Relaxed structures from a DFT study of these cases:
- an S vacancy with added 2 F near the interface of amorphous Al2O3 on monolayer MoS2
- an S vacancy near the interface of amorphous Al2O3 on monolayer MoS2

They can include metastable forms and reference structures, such as a clean host or a free molecule. Learned potentials proposed many of the starting structures, and made any amorphous part.

A periodic cell (Al60F2H8Mo16O94S31, charge -3, net moment 1 μB), relaxed in r2SCAN+rVV10:
211
Lattice="12.6898 0 0 0 10.9897 0 0 0 19.6064" pbc="T T T"
S 5.203 4.41 1.439
S 6.828 7.219 1.445
S 3.611 1.702 1.517
S 6.781 1.694 1.511
S 9.957 1.715 1.533
S 1.998 4.496 1.542
S 8.374 4.452 1.51
S 11.546 4.463 1.53
S 0.438 7.196 1.534
S 3.596 7.195 1.486
S 9.949 7.226 1.508
S 5.203 9.967 1.479
S 8.376 9.966 1.512
S 11.517 9.96 1.544
S 0.416 1.741 1.605
S 2.046 9.92 1.555
Mo 5.231 6.272 2.902
Mo 6.773 3.534 3.047
Mo 8.361 6.299 3.046
Mo 3.725 8.992 3.047
Mo 6.785 9.036 3.046
Mo 2.032 0.806 3.078
Mo 5.196 0.778 3.073
Mo 8.363 0.796 3.078
Mo 11.528 0.794 3.107
Mo 0.436 3.581 3.127
Mo 3.622 3.555 3.053
Mo 9.954 3.553 3.081
Mo 2.017 6.323 3.107
Mo 11.513 6.298 3.072
Mo 0.392 9.017 3.091
Mo 9.942 9.052 3.088
S 3.622 1.717 4.614
S 6.765 1.717 4.632
S 9.942 1.724 4.638
S 5.173 4.544 4.573
S 8.343 4.469 4.614
S 11.519 4.498 4.637
S 0.398 7.193 4.637
S 6.693 7.196 4.583
S 9.916 7.215 4.631
F 3.124 7.391 4.576
S 2.072 9.905 4.56
S 8.345 9.951 4.634
S 0.446 1.717 4.661
S 2.075 4.496 4.66
S 5.222 9.908 4.655
S 11.527 9.952 4.662
H 2.036 10.72 6.562
H 8.17 7.173 6.794
H 8.909 0.758 7.184
O 11.36 3.311 7.281
H 3.273 2.152 7.394
O 2.308 2.43 7.502
O 2.116 10.739 7.532
O 11.523 6.357 7.7
O 8.43 6.919 7.694
O 10.429 9.054 7.737
O 9.366 1.34 7.798
O 4.904 2.035 7.761
O 0.504 8.659 7.755
O 12.297 0.513 7.875
O 6.236 10.108 7.853
Al 11.094 1.807 7.992
O 6.657 4.606 7.954
O 3.837 4.747 8.07
Al 11.908 4.66 8.146
O 0.954 5.091 8.066
Al 0.608 6.889 8.231
O 2.453 7.241 8.152
Al 10.148 7.422 8.162
Al 2.204 9.031 8.222
F 3.962 9.206 8.184
Al 11.896 9.762 8.238
Al 5.288 3.641 8.34
Al 1.307 1.165 8.386
Al 5.709 0.633 8.467
Al 2.221 3.945 8.472
O 5.572 7.164 8.525
Al 7.052 6.122 8.598
Al 3.922 6.42 8.665
Al 5.66 8.942 9.03
O 7.031 1.424 9.314
O 0.596 2.617 9.344
Al 8.804 1.551 9.536
O 10.712 1.921 9.763
O 2.278 0.852 9.885
O 11.544 4.601 9.894
O 10.058 7.079 9.873
O 4.938 0.1 10.035
O 0.114 7.154 9.965
O 2.012 9.321 9.998
O 12.001 9.872 10.047
O 2.778 3.668 10.144
O 5.375 3.575 10.179
O 9.354 0.021 10.261
O 7.545 6.192 10.315
O 6.916 9.168 10.351
O 3.703 6.18 10.452
Al 3.311 10.515 10.479
O 4.5 8.709 10.629
O 8.264 2.81 10.718
Al 11.895 2.984 10.704
Al 11.454 6.195 10.709
Al 11.096 0.208 10.845
Al 1.829 2.336 10.751
Al 6.483 2.294 10.813
Al 0.486 8.679 10.85
Al 4.03 4.513 11.101
Al 8.214 10.044 11.118
Al 8.914 7.122 11.293
O 12.46 1.197 11.45
Al 3.396 7.613 11.488
Al 5.664 9.96 11.555
Al 6.804 5.674 11.806
O 9.231 8.794 11.833
O 0.628 3.299 11.865
O 7.077 0.202 11.963
O 10.692 3.426 12.147
O 10.168 6.093 12.067
O 1.722 7.893 12.058
Al 8.945 3.259 12.231
O 3.886 10.408 12.208
O 5.283 5.044 12.347
O 12.531 5.706 12.288
O 2.577 1.763 12.352
O 12.043 8.417 12.354
O 5.947 2.373 12.54
O 2.877 4.47 12.629
O 10.587 10.815 12.575
O 7.684 4.389 12.718
O 7.733 6.853 12.75
Al 0.679 1.677 12.936
Al 1.027 4.506 13.127
Al 10.985 4.917 13.121
Al 0.461 7.183 13.15
O 6.181 9.097 13.085
Al 10.55 9.107 13.065
O 4.009 7.257 13.172
O 8.809 1.856 13.252
Al 3.082 0.09 13.57
Al 7.067 1.28 13.562
O 1.312 0.109 13.708
Al 10.309 1.094 13.732
Al 3.148 2.843 13.717
Al 6.044 3.873 13.736
Al 3.466 5.705 13.926
Al 4.846 8.555 14.046
O 11.967 1.628 14.148
Al 8.109 5.754 14.093
O 1.588 5.97 14.128
O 1.435 2.982 14.253
O 9.62 4.762 14.305
O 12.181 4.426 14.393
O 4.299 3.99 14.539
O 9.452 8.648 14.48
O 3.755 1.374 14.603
O 12.085 7.188 14.7
Al 7.444 9.195 14.697
O 3.608 9.687 14.726
O 6.817 2.637 14.808
O 6.555 5.304 14.794
O 6.935 10.953 14.769
O 11.665 9.805 14.937
Al 0.242 0.004 15.081
O 9.76 0.49 15.248
O 5.959 8.347 15.404
Al 12.57 2.886 15.454
Al 12.685 5.688 15.736
O 3.741 6.097 15.665
O 8.457 6.575 15.715
Al 10.088 7.193 15.784
Al 12.52 8.43 16.004
Al 10.014 9.853 16.036
Al 9.855 4.388 16.061
O 1.156 9.639 16.065
O 0.492 1.32 16.28
Al 4.079 1.48 16.342
O 10.772 2.876 16.293
Al 2.887 9.646 16.327
Al 4.255 4.509 16.408
O 10.948 5.724 16.426
O 8.219 9.655 16.39
Al 7.048 0.063 16.619
Al 6.951 2.792 16.579
O 0.615 4.179 16.595
Al 7.029 5.537 16.564
Al 9.825 1.442 16.722
O 0.947 7.025 16.664
O 3.293 3 16.758
O 8.272 4.162 16.78
O 10.876 8.398 16.791
O 5.717 1.354 16.863
O 5.829 4.14 17.017
Al 2.679 6.737 16.953
O 3.006 0.252 17.128
O 8.124 1.484 17.136
Al 5.531 8.155 17.097
O 3.621 8.27 17.184
O 10.541 0.032 17.51
Al 1.975 3.815 17.621
O 6.251 6.716 17.589
Al 1.386 0.823 17.693
O 5.938 9.834 17.651
O 2.949 5.242 17.841
H 11.306 10.857 18.094
H 5.493 10.221 18.416
O 1.552 2.385 18.591
O 0.381 10.742 18.574
H 1.063 2.366 19.448
H 0.669 10.27 19.362

A periodic cell (Al60F2H8Mo16O94S31, charge -3, net moment 1 μB), relaxed in r2SCAN+rVV10:
211
Lattice="12.6898 0 0 0 10.9897 0 0 0 19.6064" pbc="T T T"
S 3.67 1.705 1.544
S 2.061 4.421 1.514
S 0.448 7.195 1.475
S 3.68 7.17 1.487
S 2.068 9.95 1.498
S 5.279 9.955 1.496
S 0.455 1.7 1.609
S 6.832 1.72 1.565
S 9.987 1.705 1.569
S 11.577 4.444 1.55
S 5.25 4.507 1.618
S 8.401 4.452 1.584
S 6.768 7.155 1.628
S 9.957 7.197 1.563
S 8.399 9.937 1.565
S 11.535 9.941 1.561
Mo 2.065 6.293 2.969
Mo 3.681 9.004 2.963
Mo 2.08 0.774 3.088
Mo 5.244 0.776 3.093
Mo 8.404 0.78 3.122
Mo 11.571 0.774 3.123
Mo 0.482 3.543 3.114
Mo 3.652 3.532 3.11
Mo 10 3.54 3.127
Mo 8.412 6.265 3.147
Mo 11.586 6.29 3.079
Mo 0.471 9.011 3.059
Mo 6.815 9.029 3.122
Mo 9.983 9.029 3.127
Mo 6.837 3.528 3.15
Mo 5.133 6.327 3.219
S 3.656 1.679 4.644
S 2.097 4.528 4.631
S 11.602 4.488 4.643
S 0.56 7.192 4.613
S 2.117 9.836 4.579
S 5.182 9.882 4.633
S 0.498 1.69 4.671
S 6.811 1.675 4.688
S 10.001 1.7 4.672
S 5.218 4.428 4.698
S 8.421 4.441 4.71
S 6.818 7.209 4.705
S 10.021 7.197 4.676
S 8.399 9.941 4.689
S 11.605 9.923 4.66
F 4.059 6.921 4.902
H 2 10.729 6.555
H 8.143 7.236 6.815
H 8.924 0.68 7.228
O 11.335 3.323 7.281
H 3.265 2.164 7.386
O 2.301 2.442 7.494
O 2.103 10.751 7.522
O 4.905 2.05 7.749
O 11.516 6.368 7.695
O 8.423 6.945 7.699
O 0.496 8.671 7.747
O 10.42 9.071 7.73
O 9.353 1.334 7.79
O 6.235 10.122 7.838
O 12.287 0.525 7.867
O 6.656 4.621 7.946
Al 11.079 1.814 7.984
Al 11.898 4.67 8.139
O 3.832 4.758 8.058
O 0.945 5.1 8.056
O 2.444 7.255 8.138
Al 0.602 6.899 8.22
Al 10.144 7.437 8.158
Al 2.197 9.043 8.212
F 3.955 9.223 8.176
Al 11.89 9.775 8.23
Al 5.284 3.658 8.326
Al 1.298 1.178 8.379
Al 5.706 0.647 8.456
Al 2.218 3.96 8.46
O 5.569 7.18 8.519
Al 7.046 6.138 8.593
Al 3.919 6.436 8.638
Al 5.654 8.959 9.018
O 7.024 1.436 9.311
O 0.587 2.627 9.335
Al 8.797 1.561 9.531
O 10.703 1.933 9.756
O 2.273 0.863 9.875
O 11.538 4.611 9.888
O 10.055 7.092 9.868
O 4.933 0.103 10.017
O 0.109 7.163 9.956
O 2.005 9.331 9.989
O 11.995 9.882 10.039
O 2.771 3.679 10.132
O 5.37 3.594 10.166
O 9.346 0.031 10.254
O 7.54 6.203 10.311
O 6.91 9.179 10.341
O 3.696 6.192 10.432
Al 3.306 10.525 10.469
O 4.493 8.719 10.622
Al 1.823 2.347 10.74
O 8.259 2.827 10.708
Al 11.887 2.993 10.695
Al 11.449 6.205 10.702
Al 11.088 0.217 10.837
Al 6.479 2.32 10.8
Al 0.48 8.688 10.841
Al 4.022 4.529 11.087
Al 8.208 10.052 11.112
Al 8.909 7.131 11.287
O 12.452 1.207 11.44
Al 3.389 7.621 11.473
Al 5.658 9.967 11.546
Al 6.795 5.688 11.8
O 9.225 8.803 11.827
O 0.621 3.309 11.855
O 7.072 0.204 11.96
O 1.715 7.901 12.049
O 10.685 3.434 12.14
O 10.161 6.101 12.06
Al 8.938 3.272 12.223
O 3.884 10.424 12.198
O 2.569 1.773 12.342
O 5.274 5.056 12.337
O 12.524 5.715 12.28
O 12.037 8.426 12.345
O 5.941 2.383 12.526
O 2.869 4.48 12.617
O 10.58 10.824 12.566
O 7.675 4.4 12.709
O 7.726 6.864 12.745
Al 0.672 1.686 12.924
Al 1.021 4.516 13.117
Al 10.979 4.925 13.113
Al 0.455 7.192 13.141
O 6.173 9.101 13.077
Al 10.545 9.117 13.06
O 8.8 1.867 13.242
O 4 7.264 13.16
Al 7.058 1.287 13.549
Al 3.074 0.098 13.559
O 1.304 0.116 13.695
Al 10.3 1.105 13.72
Al 3.14 2.851 13.706
Al 6.036 3.882 13.725
Al 3.459 5.714 13.914
Al 4.836 8.561 14.036
O 11.959 1.636 14.136
Al 8.101 5.762 14.085
O 1.582 5.978 14.12
O 1.427 2.991 14.244
O 9.612 4.769 14.295
O 12.174 4.434 14.385
O 4.291 3.997 14.528
O 9.445 8.653 14.472
O 3.745 1.382 14.593
O 12.076 7.195 14.691
Al 7.43 9.203 14.685
O 3.598 9.694 14.714
O 6.806 2.644 14.796
O 6.546 5.312 14.786
O 6.922 10.961 14.758
O 11.655 9.811 14.923
Al 0.232 0.011 15.066
O 9.75 0.497 15.234
Al 12.561 2.893 15.444
O 5.947 8.354 15.396
Al 12.675 5.694 15.729
O 3.734 6.103 15.654
O 8.449 6.58 15.707
Al 10.079 7.201 15.773
Al 12.51 8.438 15.994
Al 10.002 9.86 16.025
Al 9.845 4.396 16.051
O 1.146 9.646 16.052
O 0.481 1.326 16.267
Al 4.067 1.485 16.333
O 10.762 2.882 16.282
Al 2.878 9.651 16.315
Al 4.245 4.515 16.397
O 10.939 5.731 16.417
O 8.207 9.662 16.377
Al 7.036 0.07 16.607
Al 6.94 2.799 16.567
O 0.605 4.183 16.588
Al 7.02 5.545 16.556
Al 9.813 1.448 16.708
O 3.283 3.006 16.749
O 0.937 7.032 16.655
O 8.262 4.167 16.771
O 10.867 8.407 16.78
O 5.705 1.361 16.853
Al 2.669 6.741 16.94
O 5.819 4.148 17.008
O 2.993 0.256 17.118
O 8.113 1.491 17.124
Al 5.521 8.16 17.09
O 3.61 8.275 17.175
O 10.523 0.039 17.5
Al 1.965 3.818 17.614
O 6.248 6.724 17.583
O 5.927 9.84 17.641
Al 1.37 0.822 17.679
O 2.937 5.248 17.83
H 11.299 10.867 18.072
H 5.502 10.219 18.421
O 0.348 10.744 18.547
O 1.542 2.381 18.579
H 0.608 10.275 19.345
H 1.077 2.358 19.447

A periodic cell (Al60F2H8Mo16O94S31, charge -3, net moment 1 μB), relaxed in r2SCAN+rVV10:
211
Lattice="12.6898 0 0 0 10.9897 0 0 0 19.6064" pbc="T T T"
S 5.119 10.392 1.347
S 3.501 2.129 1.4
S 6.675 2.15 1.413
S 1.88 4.88 1.436
S 5.076 4.877 1.415
S 8.249 4.897 1.448
S 0.235 7.647 1.363
S 3.481 7.589 1.395
S 6.688 7.627 1.392
S 1.881 10.396 1.396
S 8.244 10.385 1.441
S 0.25 2.16 1.514
S 9.823 2.158 1.46
S 11.403 4.902 1.455
S 9.808 7.652 1.456
S 11.351 10.4 1.465
Mo 3.517 9.492 2.842
Mo 5.08 1.207 2.946
Mo 5.15 6.722 2.942
Mo 1.77 6.785 2.918
Mo 1.907 1.228 2.961
Mo 8.232 1.229 2.993
Mo 11.382 1.221 3.033
Mo 3.497 3.927 2.972
Mo 0.294 3.994 3.021
Mo 6.654 3.967 2.985
Mo 9.825 3.992 3.015
Mo 8.225 6.74 3.004
Mo 11.41 6.756 3.002
Mo 0.265 9.449 2.969
Mo 6.652 9.449 2.975
Mo 9.803 9.476 3.025
F 3.516 7.26 4.186
S 1.931 10.332 4.435
S 3.503 2.103 4.512
S 6.631 2.128 4.538
S 1.919 4.944 4.496
S 5.064 4.896 4.509
S 5.028 10.334 4.492
S 0.33 2.131 4.561
S 9.802 2.155 4.566
S 8.223 4.896 4.558
S 11.411 4.925 4.564
S 9.814 7.64 4.573
S 0.32 7.669 4.572
S 6.627 7.651 4.575
S 8.205 10.387 4.559
S 11.411 10.373 4.574
F 3.267 8.705 6.272
H 2.227 10.865 6.463
H 8.414 6.921 6.771
H 8.971 1.565 6.909
H 3.244 2.212 7.316
O 11.477 3.385 7.299
O 2.288 2.527 7.413
O 2.326 10.881 7.435
O 9.433 1.448 7.746
O 8.588 6.806 7.719
O 12.379 0.529 7.838
O 4.787 1.959 7.819
O 11.722 6.426 7.755
O 0.838 8.757 7.838
O 10.648 9.026 7.75
Al 2.708 9.116 7.805
Al 11.196 1.875 8.029
O 6.742 4.454 8.013
O 3.959 4.703 8.109
O 1.142 5.214 8.123
Al 12.083 4.726 8.166
Al 10.316 7.416 8.211
Al 12.118 9.751 8.247
Al 1.358 1.201 8.279
Al 5.345 3.518 8.416
Al 0.852 7.02 8.37
O 4.696 9.809 8.363
Al 2.321 3.977 8.457
O 2.749 7.41 8.459
Al 7.194 5.98 8.599
O 5.689 7.035 8.584
Al 5.261 0.509 8.672
Al 4.041 6.316 8.802
O 6.921 0.997 9.14
O 0.571 2.629 9.285
Al 5.608 8.648 9.334
Al 8.671 1.33 9.391
O 2.302 0.905 9.757
O 10.761 1.826 9.777
O 11.642 4.608 9.902
O 10.156 7.043 9.911
O 2.78 3.658 10.135
O 0.255 7.179 10.057
O 12.137 9.826 10.056
O 5.377 3.36 10.229
O 6.982 9.242 10.21
O 9.404 10.883 10.153
O 7.633 6.071 10.321
O 4.905 0.465 10.474
O 3.774 6.104 10.56
O 2.272 9.4 10.562
Al 1.773 2.34 10.667
O 8.098 2.463 10.651
Al 11.895 2.952 10.674
Al 11.155 0.15 10.779
Al 11.571 6.189 10.756
Al 6.271 1.832 10.854
O 4.764 8.498 10.867
Al 3.196 10.918 10.928
Al 0.63 8.698 10.983
Al 4.074 4.405 11.14
Al 8.286 9.974 11.092
Al 8.984 6.988 11.313
O 12.55 1.079 11.413
Al 3.359 7.643 11.533
Al 5.72 9.829 11.746
O 0.64 3.196 11.846
Al 6.875 5.491 11.801
O 9.212 8.683 11.823
O 7.122 0.064 11.997
Al 8.903 3.01 12.081
O 10.648 3.311 12.057
O 10.252 6.017 12.097
O 2.636 1.564 12.169
O 1.731 7.717 12.239
O 12.579 5.572 12.314
O 5.354 4.886 12.372
O 12.056 8.303 12.387
O 4.046 10.262 12.447
O 10.612 10.701 12.508
O 5.919 2.179 12.631
O 2.929 4.298 12.647
O 7.758 4.198 12.68
O 7.798 6.672 12.746
Al 0.76 1.496 12.892
Al 10.546 8.995 13.029
Al 1.071 4.343 13.138
Al 11.002 4.747 13.095
O 8.848 1.697 13.226
Al 0.442 7.034 13.204
O 4.038 7.114 13.226
O 6.314 8.904 13.182
Al 7.118 1.145 13.629
Al 10.354 0.946 13.711
Al 3.244 2.624 13.659
Al 6.097 3.712 13.748
O 1.423 10.915 13.702
Al 3.178 10.731 13.836
Al 3.49 5.552 13.949
O 12.036 1.435 14.106
Al 8.188 5.592 14.095
Al 4.967 8.304 14.13
O 1.514 2.755 14.171
O 1.6 5.752 14.213
O 9.692 4.622 14.322
O 12.226 4.216 14.354
O 4.348 3.799 14.549
O 9.488 8.556 14.468
O 3.775 1.178 14.648
O 12.102 7.021 14.744
Al 7.536 9.039 14.75
O 6.903 2.501 14.842
O 6.637 5.143 14.8
O 6.981 10.8 14.811
O 3.735 9.422 14.911
O 11.736 9.649 14.972
Al 0.318 10.818 15.062
O 9.805 0.329 15.22
Al 12.626 2.697 15.415
O 6.073 8.149 15.487
Al 0.098 5.504 15.712
O 3.81 5.923 15.69
O 8.552 6.43 15.71
Al 10.209 6.991 15.791
Al 12.585 8.272 16.046
Al 10.071 9.689 16.037
Al 9.935 4.215 16.066
O 1.25 9.457 16.063
O 0.572 1.147 16.24
O 10.839 2.691 16.267
Al 4.131 1.295 16.392
Al 4.318 4.319 16.408
O 11.051 5.523 16.448
O 8.284 9.511 16.431
O 0.699 3.981 16.542
Al 2.955 9.423 16.484
Al 7.019 2.641 16.609
Al 7.116 5.383 16.577
Al 9.873 1.271 16.702
O 1.02 6.857 16.68
Al 7.105 10.894 16.659
O 3.362 2.815 16.785
O 8.353 4.007 16.798
O 10.931 8.229 16.803
O 5.774 1.195 16.891
O 5.897 3.99 17.026
Al 2.746 6.542 16.992
O 3.051 0.07 17.197
O 8.184 1.33 17.152
Al 5.631 7.974 17.18
O 3.702 8.049 17.308
O 10.567 10.858 17.503
Al 2.026 3.623 17.609
Al 1.404 0.641 17.686
O 6.378 6.541 17.652
O 5.993 9.674 17.699
O 3.001 5.042 17.855
H 11.389 10.704 18.02
O 0.32 10.528 18.437
H 5.584 10.059 18.489
O 1.543 2.202 18.562
H 0.483 10.126 19.295
H 0.98 2.256 19.38

A periodic cell (Al60F2H8Mo16O94S31, charge -3, net moment 1 μB), relaxed in r2SCAN+rVV10:
211
Lattice="12.6898 0 0 0 10.9897 0 0 0 19.6064" pbc="T T T"
S 3.699 1.65 1.53
S 6.882 1.654 1.547
S 0.489 7.132 1.527
S 3.709 7.103 1.534
S 2.063 9.914 1.484
S 5.332 9.909 1.462
S 0.483 1.663 1.613
S 10.028 1.66 1.572
S 2.11 4.419 1.576
S 5.302 4.398 1.583
S 8.451 4.401 1.589
S 11.621 4.407 1.572
S 6.839 7.095 1.591
S 10.005 7.137 1.591
S 8.445 9.878 1.563
S 11.568 9.886 1.574
Mo 3.702 9.005 2.912
Mo 2.106 0.725 3.082
Mo 5.285 0.715 3.071
Mo 8.442 0.722 3.117
Mo 11.603 0.726 3.129
Mo 0.513 3.491 3.131
Mo 3.722 3.453 3.114
Mo 6.88 3.454 3.139
Mo 10.04 3.491 3.139
Mo 11.626 6.242 3.124
Mo 2.076 6.314 3.085
Mo 0.498 8.969 3.084
Mo 6.844 8.966 3.1
Mo 10.015 8.977 3.14
Mo 5.258 6.188 3.163
Mo 8.429 6.217 3.158
S 3.7 1.605 4.639
S 2.121 4.444 4.632
F 3.772 6.632 4.604
S 2.167 9.792 4.575
S 5.198 9.815 4.601
S 0.531 1.632 4.678
S 6.847 1.603 4.678
S 10.03 1.645 4.676
S 5.29 4.344 4.689
S 8.453 4.381 4.712
S 11.638 4.427 4.669
S 10.033 7.147 4.694
S 0.545 7.182 4.696
S 6.817 7.162 4.712
S 8.416 9.883 4.681
S 11.629 9.884 4.675
H 2 10.742 6.556
H 8.139 7.215 6.813
H 8.903 0.707 7.23
O 11.319 3.335 7.298
H 3.254 2.176 7.389
O 2.291 2.455 7.498
O 2.089 10.763 7.524
O 11.504 6.378 7.708
O 8.413 6.949 7.707
O 10.407 9.08 7.739
O 9.338 1.35 7.801
O 4.892 2.063 7.759
O 0.483 8.683 7.76
O 6.219 10.134 7.847
O 12.274 0.536 7.877
Al 11.065 1.824 7.995
O 6.642 4.634 7.958
O 3.82 4.772 8.07
O 0.934 5.112 8.065
O 2.435 7.267 8.143
Al 11.887 4.681 8.153
Al 0.589 6.911 8.228
Al 10.131 7.447 8.168
Al 2.183 9.057 8.221
F 3.941 9.236 8.182
Al 11.876 9.786 8.24
Al 5.272 3.669 8.34
Al 1.286 1.191 8.382
Al 5.692 0.659 8.465
Al 2.205 3.97 8.47
O 5.553 7.192 8.526
Al 7.034 6.15 8.605
Al 3.904 6.446 8.66
Al 5.64 8.971 9.028
O 7.011 1.448 9.319
O 0.577 2.64 9.342
Al 8.783 1.573 9.542
O 10.691 1.942 9.768
O 2.26 0.875 9.88
O 11.527 4.624 9.9
O 10.043 7.105 9.879
O 4.919 0.118 10.029
O 0.099 7.174 9.966
O 1.992 9.344 9.996
O 11.982 9.894 10.048
O 2.759 3.69 10.142
O 5.357 3.602 10.179
O 9.334 0.042 10.263
O 7.526 6.219 10.322
O 6.896 9.193 10.35
O 3.681 6.203 10.449
Al 3.292 10.538 10.477
O 4.48 8.731 10.628
Al 1.81 2.357 10.748
O 8.245 2.836 10.72
Al 11.875 3.006 10.706
Al 11.438 6.219 10.713
Al 11.077 0.23 10.845
Al 6.465 2.324 10.813
Al 0.467 8.701 10.849
Al 4.01 4.538 11.1
Al 8.194 10.066 11.121
Al 8.897 7.145 11.298
O 12.444 1.219 11.448
Al 3.376 7.636 11.486
Al 5.644 9.982 11.554
Al 6.784 5.701 11.811
O 9.212 8.818 11.838
O 0.61 3.322 11.864
O 7.057 0.223 11.965
O 10.149 6.114 12.071
O 1.703 7.917 12.059
Al 8.925 3.284 12.233
O 10.673 3.446 12.15
O 3.869 10.434 12.207
O 5.262 5.069 12.348
O 12.513 5.728 12.29
O 2.558 1.785 12.35
O 12.024 8.438 12.354
O 5.927 2.397 12.54
O 2.859 4.492 12.627
O 10.569 10.839 12.575
O 7.663 4.413 12.719
O 7.715 6.877 12.756
Al 0.661 1.699 12.934
Al 1.01 4.529 13.127
Al 10.967 4.938 13.123
O 6.161 9.118 13.084
Al 10.534 9.132 13.069
Al 0.443 7.205 13.15
O 3.99 7.279 13.17
O 8.787 1.879 13.252
Al 3.063 0.111 13.57
Al 7.046 1.301 13.561
O 1.293 0.13 13.705
Al 10.289 1.119 13.73
Al 3.129 2.864 13.716
Al 6.025 3.895 13.736
Al 3.449 5.727 13.923
Al 4.826 8.576 14.046
O 11.948 1.65 14.146
Al 8.09 5.776 14.096
O 1.572 5.992 14.127
O 1.417 3.004 14.252
O 9.601 4.782 14.306
O 12.163 4.447 14.395
O 4.28 4.011 14.538
O 9.433 8.668 14.481
O 3.734 1.395 14.603
O 12.065 7.208 14.7
Al 7.422 9.216 14.696
O 3.589 9.708 14.725
O 6.797 2.659 14.807
O 6.536 5.326 14.797
O 6.912 10.974 14.767
O 11.645 9.825 14.932
Al 0.222 0.025 15.076
O 9.74 0.511 15.243
O 5.938 8.368 15.404
Al 12.55 2.907 15.453
Al 12.664 5.708 15.739
O 3.725 6.118 15.663
O 8.438 6.595 15.718
Al 10.069 7.215 15.784
Al 12.5 8.451 16.002
Al 9.992 9.875 16.035
Al 9.835 4.409 16.063
O 1.136 9.659 16.061
O 0.471 1.341 16.276
Al 4.057 1.499 16.343
O 10.751 2.897 16.292
Al 2.867 9.666 16.326
Al 4.234 4.529 16.407
O 10.928 5.745 16.427
O 8.198 9.677 16.387
Al 7.025 0.084 16.617
Al 6.929 2.813 16.578
O 0.595 4.198 16.597
Al 7.009 5.559 16.567
Al 9.803 1.462 16.718
O 0.927 7.046 16.663
O 3.273 3.021 16.758
O 8.252 4.182 16.782
O 10.857 8.421 16.79
O 5.695 1.376 16.862
Al 2.658 6.756 16.948
O 5.808 4.162 17.018
O 2.981 0.271 17.128
O 8.103 1.505 17.134
Al 5.51 8.174 17.097
O 3.599 8.289 17.185
O 10.514 0.052 17.51
Al 1.956 3.834 17.623
O 6.235 6.739 17.593
O 5.915 9.854 17.646
Al 1.36 0.84 17.69
O 2.928 5.263 17.837
H 11.292 10.882 18.08
H 5.517 10.22 18.448
O 1.531 2.4 18.589
O 0.336 10.76 18.553
H 0.597 10.288 19.349
H 1.082 2.376 19.465
